1. M'-type DyTaO4: r2SCAN effective electron mass at 37° to the c direction 1.3 m₀, electron mass in a direction 37° away from the perpendicular to the b–c plane 2.4 m₀, conduction-band effective mass along b 2.6 m₀
2. Er2Ti2O5S2 (I4/mmm): r2SCAN effective mass of electrons in the (001) plane 0.61 m₀
3. monoclinic CuCo3(PO4)4 (Pm): r²SCAN+U conduction-band effective mass along b 0.54 m₀, me* at 23° from [101] 34 m₀
4. orthorhombic Rb2VAs2 (Ibam): r²SCAN+rVV10 electron effective mass along c 0.094 m₀, conduction-band effective mass along b 2.7 m₀, electron m* (∥ a) 9.2 m₀
5. monoclinic Sr2NiV11O22 (Pm): r²SCAN+U effective electron mass at 2° to the c direction 3.1 m₀, conduction-band effective mass along b 20 m₀, electron mass in a direction 2° away from the perpendicular to the b–c plane 40 m₀
6. orthorhombic Sr2MgHfS5 (Cmc2_1): r2SCAN electron m* (∥ a) 0.23 m₀, electron effective mass along c 1.3 m₀, conduction-band effective mass along b 4.8 m₀
7. triclinic C28H20N6 (P-1): r²SCAN+rVV10 electron m* (∥ a) 1.9 m₀
8. monoclinic K3PdIn2O6 (C2/m): r2SCAN electron m* (∥ a) 8.4 m₀, conduction-band effective mass along b 14 m₀
9. rhombohedral BaEu2(PO4)2 (R-3m): r2SCAN effective mass of electrons in the (001) plane 1.9 m₀, electron effective mass along c 1.1 m₀
10. orthorhombic CsSbPoO6 (Imma): r2SCAN electron m* (∥ a) 0.32 m₀, electron effective mass along c 0.33 m₀, conduction-band effective mass along b 0.33 m₀
11. tetragonal TbCmV2O8 (I-4m2): r2SCAN effective mass of electrons in the (001) plane 1.2 m₀, electron effective mass along c 0.94 m₀
12. tetragonal LiVN2 (I-42d): r2SCAN effective mass of electrons in the (001) plane 0.70 m₀, electron effective mass along c 0.61 m₀
13. CoGaRhO4 (P4122): r²SCAN+U effective mass of electrons in the (001) plane 0.87 m₀, electron effective mass along c 15 m₀
14. rhombohedral Cs3NaU3S8 (R-3m): r²SCAN+rVV10 effective mass of electrons in the (001) plane 2.8 m₀
15. orthorhombic GaSeI (Pca2_1): r²SCAN+rVV10 electron effective mass along c 0.33 m₀, conduction-band effective mass along b 0.56 m₀, electron m* (∥ a) 0.59 m₀
16. hexagonal Ca3Ge(SO4)2(OH)6·3H2O (P6_3/mmc): r2SCAN effective mass of electrons in the (001) plane 0.57 m₀, electron effective mass along c 0.52 m₀
17. monoclinic LiUI4Cl2 (C2): r²SCAN+rVV10 conduction-band effective mass along b 9.5 m₀, electron effective mass in a direction tilted 3 degrees from the a axis 25 m₀
18. rhombohedral MgCd2PuO6 (R3): r2SCAN effective mass of electrons in the (001) plane 23 m₀, electron effective mass along c 14 m₀
19. rhombohedral Ca2ZnMoO6 (R3): r2SCAN effective mass of electrons in the (001) plane 4.6 m₀, electron effective mass along c 8.2 m₀
20. orthorhombic SrSnS2 (Pmc2_1): r²SCAN+rVV10 conduction-band effective mass along b 0.18 m₀, electron m* (∥ a) 0.19 m₀, electron effective mass along c 0.47 m₀
21. triclinic CaLa2CoO6 (P-1): r²SCAN+U effective electron mass at 6° to the c direction 6.1 m₀, electron effective mass in a direction tilted 24 degrees from the a axis 18 m₀, conduction-band effective mass 11° off the ac-plane normal 37 m₀
22. orthorhombic Li2SiSe3 (Cmc2_1): r2SCAN electron effective mass along c 0.50 m₀, electron m* (∥ a) 0.67 m₀, conduction-band effective mass along b 0.91 m₀
23. Cs2NbCl6 (I4/mmm): r²SCAN+rVV10 effective mass of electrons in the (001) plane 9.1 m₀, electron effective mass along c 5.5 m₀
24. monoclinic NbCl4 (C2/m): r²SCAN+rVV10 me* (17° from c*) 1.9 m₀, conduction-band effective mass along b 2.6 m₀, electron effective mass in a direction tilted 17 degrees from the a axis 6.0 m₀
25. monoclinic Ca2ZnSbP (P2_1/m): r²SCAN+rVV10 conduction-band effective mass along b 0.47 m₀, electron mass in a direction 8° away from the perpendicular to the b–c plane 0.69 m₀, effective electron mass at 8° to the c direction 1.2 m₀
26. Ge4SeS3 (Pm): r²SCAN+rVV10 conduction-band effective mass along b 0.19 m₀, electron effective mass in a direction tilted 2 degrees from the a axis 0.46 m₀, me* (2° from c*) 5.9 m₀
27. orthorhombic CsNiIrF6 (Imma): r²SCAN+U conduction-band effective mass along b 0.97 m₀
28. triclinic C8H16Cl3N4S2Sb (P-1): r²SCAN+rVV10 electron effective mass in a direction tilted 3 degrees from the a axis 3.0 m₀, electron effective mass at 15° from the b axis 8.4 m₀, me* (5° from c*) 25 m₀
29. TlFeMo2O8 (P-3m1): r²SCAN+U effective mass of electrons in the (001) plane 2.2 m₀, electron effective mass along c 43 m₀
30. monoclinic SbS2 (P2_1): r²SCAN+rVV10 conduction-band effective mass along b 0.23 m₀, me* at 7° from [10−1] 0.62 m₀, me* at 13° from [101] 1.7 m₀
31. rhombohedral LaCrF6 (R-3m): r²SCAN+U effective mass of electrons in the (001) plane 9.6 m₀, electron effective mass along c 7.9 m₀
32. C12H12Br2MnN4O2 (C2/c): r²SCAN+rVV10 me* at 2° from [101] 12 m₀, conduction-band effective mass along b 14 m₀, electron effective mass in a direction tilted 20 degrees from the a axis 19 m₀